Computed values

We ran rev-vdW-DF2 on the SiF$_3$I* → SiF$_3$* + I* step on the Si-terminated PtSi(011) slab (axes b < a < c) and found that its Si-I distance in the transition state (breaking bond) is 2.51 Å, its magnitude of the transition state's imaginary frequency (rigid slab) is 89 cm-1, its net Bader charge on the adsorbate in the transition state is -0.08 e and its zero-point correction to the forward barrier is -0.02 eV. We ran transition-state theory on PBE0-D3(BJ) on r2SCAN+rVV10 geometries on one Ne atom in organosilicate glass (SiCOH) with CH3/Si = 1 (Si$_{22}$C$_{22}$O$_{33}$H$_{66}$ model) (remark: not checked against measurements; the glass is a bond-switching model; uncertain by an order of magnitude or more; a real film may be far more permeable; in some cells the gas only turns or shifts at the saddle, or what the saddle joins is unconfirmed, or the barrier is only a lower bound for its path, or one of the path's saddles is unconfirmed, so the barrier may be too low) and found that its log10 of the permeability in mol/(m s Pa) (dilute gas, 25 °C, median over 5 cells) is -17.1, its log10 of the permeability in mol/(m s Pa) (dilute gas, 200 °C, median over 5 cells) is -15.6 and its log10 of the permeability in mol/(m s Pa) (dilute gas, 400 °C, median over 5 cells) is -14.9. When the reaction aniline → NHPh* + H* (by N-H scission, opening one of the surface's Si-O bonds) on SiO$_2$ (amorphous, 4.1 surface F per nm²) (1.45 nm² cell, gas at 10 Pa) is calculated with transition-state theory on HSE06-D3(BJ)//r2SCAN+rVV10 (remark: r2SCAN+rVV10 missed its lab check on sticking probabilities; one patch of a glass that a learned potential made; the slab has a lower form; with estimated vibrations), the log10 of the rate constant of the reaction from the adsorbed state in s⁻¹ (250 °C) is -1.1. We ran DFT-PBEsol on polar orthorhombic (Pca21) ZrO2 with Sn on 12.5% of the cation sites (stress-free, one quasi-random Zr28Sn4O64 cell, uniform polarization reversal with the polar and spacer layers swapping roles) (remark: not checked against measurements; another path to the same state is lower) and found that its switching barrier is 61.7 meV per formula unit. We ran r2SCAN+rVV10//rev-vdW-DF2 on the bond scission of adsorbed CCHCH(O)CHC that gives CCHCHCHC* and O* on iridium (111) (remark: the same calculation in rev-vdW-DF2 missed its lab check) and found that its activation barrier from the adsorbed reactant is 0.68 eV. We ran ωB97M-V/C-PCM//B3LYP-D4 on H$_3$O⁺-mediated Ga–P bond hydrolysis in Ga(OH)$_2$(H$_2$O)–PH$_2$ (GaP cluster model) in aqueous solution (2 further explicit waters, etchant at 1 mol/L, hydrolysis) (remark: this method missed its lab check; in ωB97M-V/SMD it lies below a neighboring minimum, so is no barrier from that side; the vibrations don't confirm a saddle; includes the metal's uptake of water; the metal may hold too few waters) and found that its Gibbs energy of the second transition state relative to the separated reactants (Ga-P breaks, 25 °C) is -20.1 kJ/mol. When the H$_\text{i}$ defect in zinc-blende SiGe (No. 216) (an ordered alloy, net spin 1 μB at charge 0 and 0 μB at charge -1) is calculated with DD-r2SCAN (remark: one charge is never the lowest (negative U); such values missed their lab check), the vertical emission energy if radiative (electron capture at charge 0) is 0.79 eV, the vertical photoionization energy (electron release from charge -1) is 1.00 eV, the vertical emission energy if radiative (hole capture at charge -1) is 0.09 eV and the vertical photoionization energy (hole release from charge 0) is 0.31 eV. When an O atom (bonded to 4 In; 3.72 Å from the defect) at an O vacancy (charge +2; the missing O was bonded to 3 In and 1 Ga; nearest metals In at 2.2 Å, Ga at 2.3 Å, In at 2.3 Å, In at 2.8 Å and Ga at 3.1 Å) in In-Ga-O in the amorphous phase (In:Ga at. ratio 3:1) is calculated with HSE06 on r2SCAN geometries (remark: such values missed their lab check; a learned potential made the glass), the quadrupole coupling C_Q of ¹⁷O is -2.06 MHz.